DFT results

Q: What does r²SCAN give for YHf2N3(110) [I4/mmm]?
A: The γ_surf is 1.34 J/m2.

Q: What does r²SCAN give for Sr5Ge2N6(110) [C2/m]?
A: The γ_surf is 0.84 J/m2.

Q: What does r2SCANh give for Li2WO4 [C2/m] (remark: without LO-TO splitting)?
A: The highest Γ-point phonon frequency is 865 cm-1.

Task: estimate the r²SCAN result for K4NbO4 [P-42_1c].
Answer: crystallographic density Dx 2.33 g/cm^3, energy relative to competing phases 140 meV per atom, crystal binding energy relative to isolated atoms 4.34 eV per atom and D(EF) 0.17 per eV per atom

Q: What does r2SCAN+rVV10 give for SnAs (tin arsenide) [P6_3/mmc]?
A: The shear modulus is 17 GPa and the Young's modulus E is 45 GPa.

Task: estimate the r2SCAN+rVV10 result for Mg11HgAs8 [C2] (temperature: 300).
Answer: directionally averaged lattice thermal conductivity κl at room temperature for a monoisotopic composition (Peierls–Boltzmann equation, r2SCAN) 1.08 W/m·K, fractional four-phonon contribution to the inverse lifetime of heat-carrying phonons at room temperature from Boltzmann transport theory at the r2SCAN level 13.8 % and phonon MFP at 50% of cumulative κL at room temperature from the Boltzmann transport equation with r2SCAN 51.6 nm

Q: What does Boltzmann equation in the hybrid HSE06 give for GaAl3N4 [P3m1]?
A: The HSE06 BTE fraction of phonon thermal conductivity arising from intermode tunneling at room temperature is 0.00 %, the ratio of largest to smallest principal lattice thermal conductivity at room temperature from the phonon Boltzmann equation at the HSE06 level is 2.25, the κL along the lowest-κ direction at room temperature (HSE06, BTE) is 87.44 W/m·K, the mode-averaged relative phonon linewidth ⟨Γ/ω⟩ (HSE06 + BTE, 300 K) is 0.20 %, the orientationally averaged κph at room temperature from the BTE with HSE06 force constants is 160.07 W/m·K and the isotropically averaged κph for 20 nm grains at room temperature at the HSE06 level is 20.8 W/m·K.

Task: estimate the Meep, on r2SCAN with the gap of HSE06 result for Zn2ZrTiN4 [Pc].
Answer: wire-grid extinction ratio (ER) at λ = 248 nm 39.6 dB and transmission of the wire grid at 248 nm 41 %

Q: What does GGA-PBEsol give for HfTa2Sb [Cmcm]?
A: The net magnetic moment μ is 0.00 μ_B/atom.

Q: What does r²SCAN give for RbGaS2 [C2/c]?
A: The compression modulus is 32 GPa.

Q: What does r²SCAN give for Mg3N2 (magnesium nitride) [I4/mmm]?
A: The formation energy from the elements is -0.70 eV per atom.
In experiments on Mg3N2 (Ia-3), the formation enthalpy is -461.1 kJ/mol, or -0.9558 eV/atom (298 K).

Q: What does r²SCAN give for Mg10N [C2/m]?
A: The electron-phonon resistivity at room temperature along the direction of highest conductivity is 8.89 μΩ cm.

Task: estimate the HSE06, on the structure from HSEsol result for CsLiZrS3 [Cmcm].
Answer: ion-clamped dielectric constant from the HSE06 hybrid functional 5.40

Task: estimate the r2SCAN+rVV10 result for InSn2Bi [Pmmn].
Answer: compression modulus 54 GPa

Q: What does r²SCAN give for PaTa2B3O12 [C2/c]?
A: The compression modulus is 267 GPa.

Q: What does r2SCAN+rVV10 give for SiPF7 [P1]?
A: The shear modulus is 4 GPa and the Young's modulus E is 11 GPa.